[PET-OMAD-S (machine-learned potential)] In2Al2PSb3 in R3m: lowest zone-centre optic mode frequency (negative when imaginary) = 29.32 cm^-1, mean phonon thermal conductivity κph at a temperature of 300 K = 4.494 W/(m·K), lattice thermal conductivity κ⊥ (normal to c) at 300 K = 5.697 W/(m·K), phonon thermal conductivity along the c-axis at 300 K = 2.087 W/(m·K), isotopically pure lattice thermal conductivity κ_pure at 300 K, averaged over x, y and z = 4.510 W/(m·K)